- amorphous oxide of Ga and Zn in the atomic ratio 5:1, Ga atom (bonded to 4 O; 3.73 Å from the defect) at an O vacancy with one H 2.0 Å away (charge -1; as H on metal; the missing O was bonded to 3 Ga; the metals nearest to the vacant site are Ga at 1.2 Å, Ga at 1.5 Å, Ga at 2.9 Å, Ga at 3.3 Å and Ga at 3.5 Å): LAK on r2SCAN geometries (remark: such values missed their lab check; a learned potential made the glass; metals trap two of the electrons; includes a lasting rearrangement of the glass; the sign means little, as η is near 1) quadrupole coupling C_Q of ⁷¹Ga -8.2 MHz
- anatase TiO2 [I41/amd], Ag_{i} diffusion, path: the lowest for long-range travel, charge +2: PBEsol (remark: not checked against measurements) migration barrier 0.94 eV, migration volume (positive if pressure raises the barrier) 4.5 Å³
- amorphous indium gallium zinc oxide with an atomic ratio of In:Ga:Zn = 1:2:1, O atom (bonded to 1 In, 1 Ga and 1 Zn at 1.82 to 2.05 Å), defect-free, quenched sample 6: HSE06 on r2SCAN geometries (remark: such values missed their lab check; a learned potential made the glass) quadrupole coupling C_Q of ¹⁷O 5.14 MHz
- hexagonal GeO2, H interstitial complexed with a N-for-O substitution, charge +1, spin 1/2, about C1 symmetry, nucleus: O with 2 Ge at 1.73 to 1.75 Å, 2.77 Å from the atom with the most spin: HSE06 isotropic ¹⁷O hyperfine coupling a -5.00 MHz, axial ¹⁷O hyperfine coupling b (A∥ = a + 2b) -4.68 MHz, quadrupole coupling eQVzz/h of ¹⁷O -7.48 MHz, field-gradient asymmetry η 0.50, net spin on the atom (in its Voronoi cell) 0.023 electrons, net s spin on the atom (in its PAW sphere) 0.001 electrons
- SnF4(001) slab, reaction Sn(NH2)4* → Sn vacancy + Sn(NH2)4(g) at a top Sn atom (originally bonded to 6 F), 1.65 nm² cell: r2SCAN+rVV10 (remark: not checked against measurements; a state may be metastable) desorption energy of the etch product 6.35 eV
- (001)Si/HfO2 structure, Si atom (bonded to 1 O at 1.67 Å and 2 Si at 2.38 Å; 2.1 Å from the defect's centre; 1.9 Å into the Si from the interface) at a Si vacancy (charge 0; 0.4 Å into the Si from the interface) in a stack: r2SCAN ΔSCF on HSE06 geometries (remark: atoms' shifts narrowly missed their lab check; one small model of the interface; the frozen core made Si's shifts 12% too large in test molecules) core-level Si 2p binding-energy shift (relative to the same atom without the defect) 1.23 eV
- cuprite Cu2O, missing Cu atom complexed with a Mg-for-Cu substitution, charge 0: r2SCAN Bader charge of O (mean over 4 atoms 2.0 Å from the defect's centre) -1.20 e, Bader charge of Cu (mean over 4 atoms 2.8 Å from the defect's centre) 0.51 e, Bader charge of Cu (mean over 3 atoms 3.2 Å from the defect's centre) 0.54 e, Bader charge of Cu (mean over 4 atoms 3.7 Å from the defect's centre) 0.55 e
- TiSi2 [Cmcm], Si migration by the vacancy mechanism, self-diffusion, axes a < c < b, rich limits set by the pure elements or spontaneous vacancies, ignoring other compounds: optB86b-vdW on r2SCAN geometries (remark: the same calculation in r2SCAN missed its lab check; diffusion in real samples may be far faster) activation energy of diffusion with equilibrium vacancies (Ti-rich) 0.74 eV, activation energy of diffusion with equilibrium vacancies (Si-rich) 1.59 eV
- W [Im-3m], ordered substitutional alloy with Ge occupying 1/16 of the W sites, neutral W15Ge cell of symmetry Pm-3m: PBEsol mean lattice constant a (of the host's cell) 3.147 Å
- hydroxylated rutile SnO2(110), with 4.7 terminal OH and 4.7 bridging OH per nm², ordered monolayer of the aminosilane C8H21NSi (O-H* + R-SiMe2(NMe2) → O-SiMe2R* + HNMe2, R = butyl), 2.33 molecules per nm², 1 per cell: rev-vdW-DF2 (remark: not checked against measurements; sensitive to the slab's thickness) reaction energy per molecule (from the uncoated surface and the gas, negative if favourable) -0.91 eV, reaction energy per area (from the uncoated surface and the gas, negative if favourable) -2.1 eV/nm²
- 4L GaSe (AbbA/BccB/CbbC/BccB), sites lettered from the bottom, anions in capitals: rev-vdW-DF2 (remark: not checked against measurements) calculated band gap 1.04 eV
- clean Co(0001), surface Co atom (bonded to 9 Co, and to Al of the adsorbate; level with the adsorbate-free surface's top heavy atom; one of 3 alike) beside reacted AlHMe2 (split into CH3Al (on Co), H (on Co) and CH3 (on Co)), coverage 1.19 per nm²: PBEsol ΔSCF on r2SCAN+rVV10 geometries (remark: its lab check passed, but had no case like this; its calibration, in a metal, may not carry over; other products may be lower; about the mean of a spin-split line) core-level Co 2p3/2 binding energy (from the Fermi level, calibrated to one measured line) 778.22 eV
- aqueous cleavage of the Ge-Ge bond of Ge(OGeH3)(GeH3)2-GeH3 (a cluster model of germanium under its native oxide) by water, 3 further explicit waters, in pure water, associative path: LC-ωPBE-D3(BJ)/SMD//B3LYP-D4 (remark: this method missed its lab check; in ωB97M-V/SMD it lies below a neighboring minimum, so is no barrier from that side) Gibbs energy of the first transition state relative to the separated reactants (Ge-O forms and H transfer, 25 °C) 135.3 kJ/mol, Gibbs energy of the third transition state relative to the separated reactants (H transfer, 25 °C) 133.4 kJ/mol
- Al(CH3CH(CH2)CH3)Cl2 adsorbate on the Al-terminated ZrAl3(110) surface (D0₂₃ structure): RPBE//rev-vdW-DF2 (remark: the same calculation in rev-vdW-DF2 missed its lab check) adsorption energy (negative if bound) -0.94 eV, formation energy (against Al(s), CH4(g), HCl(g) and H2(g)) 0.12 eV
- amorphous oxide of In and Zn in the atomic ratio 1:2, O atom (neighbours In at 2.04 Å (which has 5 O), Zn at 2.06 Å (5 O), Zn at 2.12 Å (4 O), In at 2.13 Å (5 O)), defect-free, quenched sample 2, 1 eV broadening, energy scale calibrated to ZnO's measured peak: r2SCAN with a full core hole (remark: such values missed their lab check; a learned potential made the glass) onset of the O K-edge absorption (where the cross-section reaches 0.25 Mb) 531.77 eV, centroid of the O K-edge absorption (over 528 to 548 eV) 538.49 eV, peak energy of the O K-edge absorption (1st of 5 peaks) 533.4 eV, peak energy of the O K-edge absorption (2nd of 5 peaks) 535.2 eV, peak energy of the O K-edge absorption (3rd of 5 peaks) 537.3 eV, peak energy of the O K-edge absorption (4th of 5 peaks) 542.6 eV
- loss of one H atom from adsorbed CH3CH2I to the Ru(0001) surface, leaving CH3CHI* and H*, at a C2H5 precoverage of 4.9 per nm², 1.02 nm² cell: optB88-vdW//rev-vdW-DF2 (remark: the same calculation in rev-vdW-DF2 missed its lab check on clean surfaces' barriers; the layer has a lower arrangement that the search missed; the barrier may be too high, as the path starts above the reactants' lowest state; the layer rearranges into a higher form than its reference, and a lower one may exist; the search may have missed a lower arrangement of the layer; a reactant or product has no intact minimum) activation barrier from the adsorbed reactant 1.48 eV, energy of the transition state relative to the gas-phase reactant 0.58 eV
- adsorbate-free GaAs(110), reaction H2S(g) → SH* + H* (dissociative adsorption; SH goes to the Ga atom and H to the As atom) at two top atoms that face each other across a trough (bare Ga and bare As), 1.35 nm² cell: r2SCAN+rVV10 (remark: this method missed its lab check on barriers) activation barrier (from the adsorbed state) 0.31 eV, transition-state energy (relative to the separated reactants) -0.55 eV, reverse barrier 0.13 eV
- the reaction cyclo[C(CH2CO)CHCHCHCH]* → cyclo[C(CH2)CHCHCHCH]* + CO* on Ir(100): harmonic transition-state theory on RPBE//rev-vdW-DF2 log10 of the forward rate constant in s⁻¹ (200 °C) 8.0, log10 of the forward rate constant in s⁻¹ (300 °C) 9.1, log10 of the forward rate constant in s⁻¹ (400 °C) 9.9, log10 of the backward rate constant in s⁻¹ (300 °C, per site at unit coverages) -3.7
- N vacancy near the pseudomorphic Al0.5Ga0.5N/GaN(0001) interface, 3.6 Å into the GaN from interface 2, the N face, (000-1), of GaN against Al0.5Ga0.5N, at a site bonded to 4 Ga: HSE06 (remark: one site in one model; a metastable level; this method missed its lab check) vertical level above valence band of GaN (charge +2 to +1) 1.39 eV, relaxation energy after the vertical transition (charge +2 to +1) 0.96 eV, vertical level above valence band of GaN (charge +1 to +2) -0.42 eV, relaxation energy after the vertical transition (charge +1 to +2) 0.84 eV, mass-weighted displacement ΔQ between the charge states (+2/+1) 3.8 amu^½ Å
- interstitial Mg atom in amorphous SiOC with 9% C and no H, charge 0, mean over cells' lowest sites: r2SCAN (remark: this method missed its lab check; the glass is a bond-switching model) distance from Mg to its nearest atom 1.90 Å
- the aqueous cleavage of the Si-Si bond of SiF3-SiH3 (a cluster model of silicon) by HF with H3O⁺, 3 further explicit waters, etchant at 1 mol/L, its parts already together, associative path: LC-ωPBE-D3(BJ)/SMD//B3LYP-D4 (remark: this method missed its lab check) Gibbs energy barrier at 25 °C (largest rise from the reactants or any minimum reached first) 157.6 kJ/mol, log10 of the Eyring rate per bond in s⁻¹ (25 °C, 1 mol/L of preassociated etchant) -14.8
- x = 1.5 composition of a-SiOₓ modeled by Si44O66, reaction Si-O + NH3 → Si-NH2 + H-O of one molecule with one Si-O bond, at one 1.62 Å bond picked as typical, with the attacked Si bonded to 3 O and 1 Si, and the leaving O to 2 Si at an angle of 150° to the bond, in the product: r2SCAN+rVV10 (remark: the glass is a bond-switching model; other bonds change too) Bader charge of the attacked Si 2.17 e, Bader charge of the leaving O -1.42 e, Bader charge of the molecule's N -1.67 e, Bader charge of the transferred H 0.62 e
- gas-phase protolysis MoH2(EtCp)2 + HI → MoH2(EtCp)I + EtCpH, EtCpH: 1-ethylcyclopentadiene: transition-state theory with Eckart tunneling on PBE0-D3(BJ)//ωB97X-D3(BJ) (remark: the same calculation in ωB97M-V missed its lab check on rates) log10 of the rate constant in cm³ molecule⁻¹ s⁻¹ (100 °C, high-pressure limit) -36.6, log10 of the rate constant in cm³ molecule⁻¹ s⁻¹ (200 °C, high-pressure limit) -31.8, log10 of the rate constant in cm³ molecule⁻¹ s⁻¹ (300 °C, high-pressure limit) -28.6, log10 of the rate constant in cm³ molecule⁻¹ s⁻¹ (400 °C, high-pressure limit) -26.3
- CuAu-I ordered InGaAs2 [P-4m2], Sn on In's site next to a vacancy of In, an ordered alloy, in its lowest form at each charge: DD-r2SCAN (remark: the spin is unsure; not checked against measurements) lowest principal value of the elastic dipole (positive if it expands the crystal) (charge 0) -12.7 eV, middle principal value of the elastic dipole (positive if it expands the crystal) (charge 0) -8.9 eV, highest principal value of the elastic dipole (positive if it expands the crystal) (charge 0) -4.8 eV